[PET-OMat-S (machine-learned potential)] AuPN2 (I-42d): volume = 11 Å³/atom
[TASK] LuLiSSe (R-3m): calculated band gap = 3.5 eV
[r2SCAN] PbSWO6 (P3): formation energy = -1.7 eV/atom
[HSE06] Na2TeF6 (P-31m, trigonal): volume = 15 Å³/atom
[PBEsol] LiLa2NbO6 (R3) (remark: without LO-TO splitting): highest zone-center phonon frequency = 728 cm-1
[vdW-DF3-opt2] ordered LaGe0.5Si0.5 (Pmc21, orthorhombic): volume = 26 Å³/atom
[r2SCAN] La2AgSi (Pmmm, orthorhombic): formation energy = -0.5 eV/atom
[PBEsol] HfTiSn2C4 (P3m1), -1% biaxial strain in the (11-20) plane: lowest optical phonon at the zone centre (negative if imaginary) = 56.77 cm⁻¹
[PBE0] ordered Ga0.5Al0.5BP2 (Pm, monoclinic), (100)-plane biaxial strain: -2.4%: lowest optical phonon at the zone centre (negative if imaginary) = 87.65 cm⁻¹
[PBEsol] Na2Ag3Br5 (C2/m, monoclinic): bulk modulus = 37 GPa
[PBEsol] ScTiCu4In2 (P4/mmm, tetragonal): phonon-limited resistivity at 300 K = 15 μΩ cm
[HISS] Ta4Al (I4/m, tetragonal): density of states within about 0.2 eV of the Fermi level = 0.349 states/eV per atom
[rSCAN] PtAg3 (Pm-3m, cubic): volume = 17 Å³/atom
[AM05] LaLu3S8 (P1, triclinic): calculated smallest direct gap = 2.011 eV
[r2SCAN] Ba2ZrPbO6 (Fm-3m, cubic), uniaxial [111] strain of +0.5%: energy relative to the unstrained cell = 0.234 meV/atom, uniaxial stress, positive in tension = 0.981 GPa
[v2-sregTM] PdSe5 (P2/m, monoclinic): density of states within about 0.4 eV of the Fermi level = 0.369 states/eV per atom